DFT results

According to PET-MAD-S 1.6 (machine-learned potential), HfZrTiN3 in P3m1 (+3% biaxial strain in the (0001) plane) has an elastic strain energy of 23.14 meV atom⁻¹ and an avg. in-plane stress (+ = tension) of 10.96 GPa.